DFT results

[r²SCAN+rVV10] a-SiO2 with 4.1 F atoms/nm², etch step (*O)2SiF2 + HF(g) + NH3(g) → (*O)SiF3 + *OH + NH3(g) (HF breaking the Si-O back bond, with NH3 as the proton's relay; once the site has reacted with 1 HF), cleavage of the 1.60 Å bond of the Si initially coordinated by F at 1.56 and 1.57 Å and O at 1.60 and 1.60 Å, cell area 1.45 nm² (remark: one edge is a state of the slab's back; one patch of a glass that a learned potential made; one site of one small amorphous model; the surface is metastable, as it has a lower form): pre-reaction highest occupied energy level of the slab with respect to vacuum = -8.84 eV, lowest unoccupied level of the slab relative to the vacuum level before reaction = -2.33 eV, top of the slab's occupied states relative to vacuum at the end of the step, with any evolved gas removed = -8.70 eV, lowest unoccupied energy level of the slab relative to vacuum after the reaction step and removal of any gaseous product = -2.14 eV
[r²SCAN+rVV10] hydroxylated m-HfO2(-111) (2.3 terminal OH and 2.3 μ-OH per nm²), band of the rock of CH3 bonded to In (the lower in wavenumber of 2 such; 2 modes per cell) at the reacting site after the step O-H* + InMe3 → O-InMe2* + CH4, cell area 1.3 nm² (remark: not checked against measurements; noisy force constants; the product may have lower forms): IR intensity per cell from the dynamic dipole normal to the surface = 2.3 km/mol